Simulation summary

gas-phase reaction Ru(C6H6)(cod) → Ru(cod) + C6H6, cod: 1,5-cyclooctadiene / a collision-limit estimate on PBE0-D3(BJ) (remark: not checked against measurements) / upper bound on log10(k∞/s⁻¹) at 200 °C -6.9 / upper bound on log10(k∞/s⁻¹) at 300 °C -2.4 / upper bound on log10(k∞/s⁻¹) at 400 °C 0.8